{"formula": "a-Ga-Zn-O (cation ratio Ga:Zn = 1:1)", "case": "Ga atom (bonded to 5 O at 1.85 to 2.05 Å), sample 8, generated by quenching, no defect introduced", "xc": "HSE06 on r2SCAN geometries", "remark": "such values missed their lab check; a learned potential made the glass", "⁷¹Ga QCC (C_Q) [MHz]": 9.8}
{"formula": "a-Ga-Zn-O (cation ratio Ga:Zn = 2:1)", "case": "Ga atom (bonded to 4 O at 1.83 to 1.89 Å) (the 3rd highest in coupling of 3 such), sample 7, generated by quenching, no defect introduced", "xc": "HSE06 on r2SCAN geometries", "remark": "such values missed their lab check; a learned potential made the glass", "⁷¹Ga QCC (C_Q) [MHz]": -10.3}
{"formula": "amorphous 1:4:1 indium-gallium-zinc oxide", "case": "Ga atom (bonded to 4 O at 1.80 to 1.88 Å), sample 5, generated by quenching, no defect introduced", "xc": "r²SCAN", "remark": "such values missed their lab check; a learned potential made the glass", "⁷¹Ga QCC (C_Q) [MHz]": -16.9, "η (EFG)": 0.30}
{"formula": "a-In-Ga-O (cation ratio In:Ga = 1:1)", "case": "Ga atom (bonded to 5 O; 3.05 Å from the defect) at an O vacancy holding two H (charge +2; as one H on metal and a hydroxyl; the missing O was bonded to 3 Ga; nearest metals Ga at 1.9 Å, Ga at 2.0 Å, Ga at 2.4 Å, In at 3.3 Å and Ga at 3.3 Å)", "xc": "HSE06 on r2SCAN geometries", "remark": "such values missed their lab check; a learned potential made the glass", "⁷¹Ga QCC (C_Q) [MHz]": 18.9}
{"formula": "Ga2O3 with an amorphous structure", "case": "Ga atom (bonded to 4 O at 1.82 to 1.86 Å) (the higher in coupling of 2 such), sample 6, generated by quenching, no defect introduced", "xc": "r²SCAN", "remark": "such values missed their lab check; a learned potential made the glass", "⁷¹Ga QCC (C_Q) [MHz]": -10.1, "η (EFG)": 0.27}
{"formula": "a-Ga-Zn-O (cation ratio Ga:Zn = 5:1)", "case": "Ga atom (bonded to 5 O at 1.87 to 2.04 Å) (the higher in coupling of 2 such), sample 7, generated by quenching, no defect introduced", "xc": "r²SCAN", "remark": "such values missed their lab check; a learned potential made the glass", "⁷¹Ga QCC (C_Q) [MHz]": 7.7, "η (EFG)": 0.70}
{"formula": "amorphous 1:3:6 indium-gallium-zinc oxide", "case": "Ga atom (neighbours O at 1.83, 1.85 and 1.85 Å; H at 1.58 Å; nearest metal Zn at 2.95 Å; 1.58 Å from the defect) at interstitial H (charge -1; as H on metal; nearest metals Ga at 1.6 Å, Ga at 2.0 Å, Ga at 2.9 Å, In at 3.0 Å and Zn at 3.3 Å)", "xc": "r²SCAN", "remark": "such values missed their lab check; a learned potential made the glass; usually not the lowest form at this charge", "⁷¹Ga QCC (C_Q) [MHz]": -13.1, "η (EFG)": 0.78}
{"formula": "a-In-Ga-O (cation ratio In:Ga = 2:1)", "case": "Ga atom (bonded to 4 O; 3.70 Å from the defect) at interstitial H (charge -1; as H on metal; nearest metals In at 1.9 Å, In at 2.3 Å, Ga at 3.0 Å, Ga at 3.1 Å and In at 3.2 Å)", "xc": "r²SCAN", "remark": "such values missed their lab check; a learned potential made the glass; usually not the lowest form at this charge; the sign means little, as η is near 1", "⁷¹Ga QCC (C_Q) [MHz]": -13.9, "η (EFG)": 0.95}
{"formula": "amorphous 2:3:1 indium-gallium-zinc oxide", "case": "Ga atom (neighbours O at 1.81, 1.84, 1.87 and 1.89 Å; nearest metal Ga at 2.92 Å; 2.33 Å from the defect) at an O vacancy (charge +2; the missing O was bonded to 1 In, 2 Ga and 1 Zn; nearest metals Zn at 2.2 Å, Ga at 2.3 Å, Ga at 2.3 Å, In at 2.5 Å and Ga at 3.3 Å)", "xc": "HSE06 on r2SCAN geometries", "remark": "such values missed their lab check; a learned potential made the glass; includes a lasting rearrangement of the glass", "⁷¹Ga QCC (C_Q) [MHz]": -16.3, "η (EFG)": 0.60}
{"formula": "InGaZnO4 (amorphous, quench rate = 3 K/ps)", "case": "Ga atom (bonded to 4 O; 3.23 Å from the defect) at interstitial H (charge -1; as H on metal; nearest metals In at 1.8 Å, Zn at 2.5 Å, Ga at 2.9 Å, In at 3.1 Å and Ga at 3.1 Å)", "xc": "HSE06 on r2SCAN geometries", "remark": "such values missed their lab check; a learned potential made the glass; usually not the lowest form at this charge; includes a lasting rearrangement of the glass", "⁷¹Ga QCC (C_Q) [MHz]": -13.7}
{"formula": "a-In-Ga-O (cation ratio In:Ga = 1:5)", "case": "Ga atom (bonded to 4 O; 3.89 Å from the defect) at interstitial H (charge +1; as a hydroxyl; nearest metals Ga at 2.3 Å, Ga at 2.6 Å, Ga at 2.8 Å, Ga at 2.8 Å and Ga at 2.8 Å)", "xc": "LAK on r2SCAN geometries", "remark": "such values missed their lab check; a learned potential made the glass", "⁷¹Ga QCC (C_Q) [MHz]": 17.3}
{"formula": "a-In-Ga-O (cation ratio In:Ga = 1:2)", "case": "Ga atom (bonded to 4 O; 3.73 Å from the defect) at an O vacancy holding one H (charge +1; as H on metal; the missing O was bonded to 1 In and 2 Ga; nearest metals Ga at 1.8 Å, Ga at 1.9 Å, In at 2.1 Å, Ga at 3.0 Å and Ga at 3.3 Å)", "xc": "r²SCAN", "remark": "such values missed their lab check; a learned potential made the glass", "⁷¹Ga QCC (C_Q) [MHz]": 23.7, "η (EFG)": 0.44}
{"formula": "amorphous Ga-Zn oxide (Ga:Zn = 1:2)", "case": "Ga atom (bonded to 4 O at 1.82 to 1.88 Å), defect-free, quenched sample 5", "xc": "HSE06 on r2SCAN geometries", "remark": "such values missed their lab check; a learned potential made the glass", "⁷¹Ga QCC (C_Q) [MHz]": 13.8}
{"formula": "a-Ga-Zn-O (cation ratio Ga:Zn = 1:5)", "case": "Ga atom (bonded to 4 O; 2.66 Å from the defect) at an O vacancy holding two H (charge 0; as two H on metals; the missing O was bonded to 1 Ga and 3 Zn; nearest metals Zn at 1.6 Å, Ga at 2.0 Å, Zn at 2.2 Å, Zn at 2.3 Å and Ga at 3.3 Å)", "xc": "HSE06 on r2SCAN geometries", "remark": "such values missed their lab check; a learned potential made the glass", "⁷¹Ga QCC (C_Q) [MHz]": 15.2}